Calculated properties

compound, system, theory, remark, result
gas-phase abstraction Pt(CH3)2(cod) + NH2 → Pt(CH2)(CH3)(cod) + NH3, "cod: 1,5-cyclooctadiene", PBE0-D3(BJ)//ωB97X-D3(BJ), the same calculation in ωB97M-V missed its lab check on activation energies, enthalpy barrier at 298 K with respect to the free reactants on the doublet potential energy surface 2.8 kJ mol⁻¹
gaseous InCl2(PH3), name: dichloro(phosphine)indium, binary-encounter-Bethe (BEB) theory on G0W0 levels//ωB97X-D3(BJ), not checked against measurements, total electron-impact ionization cross section at 10 eV 0.227 Å²; total electron-impact ionization cross section at 12 eV 1.06 Å²; total electron-impact ionization cross section at 15 eV 3.53 Å²; total electron-impact ionization cross section at 20 eV 7.52 Å²; total electron-impact ionization cross section at 30 eV 12.5 Å²; total electron-impact ionization cross section at 50 eV 16.2 Å²
bare β-Si3N4(10-10), "C atom (bonded to 2 H, C and Zn; C-C 1.52 Å, C-Zn 2.07 Å) of intact adsorbed ZnEt2, coverage 0.76 per nm²", r²SCAN ΔSCF on r²SCAN+rVV10 geometries, "not checked against measurements; at best metastable, as a reacted form is lower", "ΔBE(C 1s) relative to C bonded to 2 H, C and Zn in gaseous ZnEt2 -0.04 eV; ΔEIS(C 1s) relative to C bonded to 2 H, C and Zn in ZnEt2 gas 1.78 eV; final-state (screening) part of the C 1s shift (relative to C bonded to 2 H, C and Zn in gaseous ZnEt2) -1.82 eV"
"initially bare Mo(100), after adsorbing 15.2 Br per nm²", 0.79 nm² cell, r²SCAN+rVV10, "a rebuilt layer, which a real surface needn't reach; r2SCAN+rVV10's magnetism here may be an artefact; this method missed its lab check on level shifts", "WF 5.87 eV; modification-induced work function change, ΔΦ 1.71 eV"
"bare NiSi(010), in the setting Pnma, whose b is the shortest axis", "N atom (in C8H24N4Ta; bonded to 2 C and Ta, and to Si of the surface) of reacted Ta(NMe2)5 (split into C8H24N4Ta (on Ni and Si) and C2H6N (on Ni and Si)), coverage 0.44 per nm²", r²SCAN ΔSCF on r²SCAN+rVV10 geometries, "not checked against measurements; the thin slab distorts; the surface is metastable, as it has a lower form; other products may be lower", "core-level N 1s binding-energy shift (relative to N bonded to 2 C and Ta in gaseous Ta(NMe2)5, a mean over 5 such atoms, after adding the adsorbate-free surface's work function) 1.56 eV; initial-state part of the N 1s shift (relative to N bonded to 2 C and Ta in gaseous Ta(NMe2)5, a mean over 5 such atoms, after adding the adsorbate-free surface's work function) 3.54 eV; final-state (screening) part of the N 1s shift (relative to N bonded to 2 C and Ta in gaseous Ta(NMe2)5, a mean over 5 such atoms, after adding the adsorbate-free surface's work function) -1.98 eV"
a-InZnO (In:Zn = 5:1), "O atom (bonded to 4 In at 2.18 to 2.30 Å), non-defective cell, melt-quench realization 6", r²SCAN with semicore states, such values missed their lab check; a learned potential made the glass, ¹⁷O C_Q 1.77 MHz
individual B atom on the (100) surface of Ir, -, r²SCAN+rVV10, -, nearest Ir neighbor distance in the transition-state geometry of the most favorable hop 1.93 Å; height above the topmost atom of the clean surface at the saddle point of the lowest-barrier hop 1.35 Å; Bader charge at the transition state for the most favourable hop 0.57 e; magnitude of the adatom's Hirshfeld spin moment at the transition state of the lowest-barrier hop 0.00 Bohr magnetons
Pt(111) (clean surface), "C atom (bonded to 3 H and Si; one of 3 alike) of intact adsorbed SiMe3(NMe2), surface coverage 0.94 nm⁻²", RPBE ΔSCF on r²SCAN+rVV10 geometries, "its lab check passed, but had no case like this", C 1s core-level binding energy relative to EF (calibrated against one experimental peak) 283.68 eV
polar orthorhombic (Pca21) HfO2 with Mg on 3.12% of the cation sites and compensating vacancies on 1.56% of the O sites, "+2% biaxially strained (001) film, disorder represented by a single Hf31MgO63 SQS, concerted polarization flip via Pbcm as the oxygens pass between cations from one side of their plane to the other", PBEsol, the same calculation in r2SCAN+rVV10 missed its lab check; real films switch at far lower fields, "intrinsic switching field from the maximum slope of the energy path, forward 16.9 MV/cm; intrinsic Ec from the steepest slope of the path (backward) 16.9 MV/cm"
free-standing (011) slab of polar orthorhombic (Pca21) HfO2 with 8 cation layers, "polar axis along c, 3 O per surface replaced by 2 F each, per 37 Å² cell", PBEsol on r²SCAN+rVV10 geometries, not checked against measurements; includes the effect of the field from its faces' net charge, total energy referenced to the monoclinic (P21/c) bulk crystal and isolated HF and H2O at T = 0 K -125.5 meV per cation
CHC(O)CHCC(a) → CCCHC(C)O(a) + H(a) on the Rh(100) facet, -, r²SCAN+rVV10//rev-vdW-DF2, not checked against measurements, reaction energy with each species adsorbed separately -0.01 eV
reaction NbCp2* + H* → Nb(Cp)* + CpH* on Si-terminated NbSi2(10-12), -, harmonic transition-state theory on rev-vdW-DF2, "this method missed its lab check on barriers; a lower path, on which other bonds change too, may exist; the barrier may be far too high, as the path may not begin at the reactant's lowest pose; the path's real top is probably higher; only an estimate, as no saddle converged", "log10 kb (s⁻¹ per site, unit coverages) at 300 °C -8.9"
gaseous RhCp(SMe2), name: (cyclopentadienyl)(dimethyl sulfide)rhodium, G0W0@ωB97X-D3(BJ)//ωB97X-D3(BJ), not checked against measurements; a ground state's spin is unsure, "electron binding energy of occupied level 1, numbered downward from the highest with degenerate levels taken together 6.1 eV; electron binding energy of occupied level 2, numbered downward from the highest with degenerate levels taken together 6.3 eV; electron binding energy of occupied level 3, numbered downward from the highest with degenerate levels taken together 6.9 eV; electron binding energy of occupied level 4, numbered downward from the highest with degenerate levels taken together 7.5 eV; electron binding energy of occupied level 5, numbered downward from the highest with degenerate levels taken together 7.7 eV; electron binding energy of occupied level 6, numbered downward from the highest with degenerate levels taken together 7.8 eV"
a free-standing (001) film of 6 cation layers cut from monoclinic (P21/c) ZrO2, "2×1 cell, bare, doped with 1 Hf for Zr per 54 Å² cell, dopants in the outermost cation layer", one-shot HSE06 on r²SCAN+rVV10 orbitals and geometries, not checked against measurements, solution energy (taking up monoclinic HfO2 and giving off monoclinic ZrO2) 0.063 eV per Hf
clean monoclinic ZrO2(-111) slab, "I atom (in I3Ti; bonded to Ti, and to Zr of the surface) of reacted TiI4 (split into I3Ti (on O and Zr) and I (on Zr)), surface coverage 0.75 nm⁻²", r²SCAN+rVV10, other products may be lower, internuclear distance of the iodine-titanium bond 2.76 Å; r(I_ads–Zr_surf) 3.10 Å; height relative to the topmost heavy atom of the surface before adsorption 1.7 Å
a-SiO2 (4.1 OH/nm²), "F atom (bonded to Si of the surface) of adsorbed atomic F, surface coverage 0.69 nm⁻²", r²SCAN ΔSCF on r²SCAN+rVV10 geometries, "its lab check passed, but had no case like this; one small patch, and a learned potential made the glass; the surface is metastable, as it has a lower form; a bond of the surface opens", "F 1s binding energy (referenced to the vacuum level of the adsorbate-free surface, calibrated to one measured line) 693.00 eV"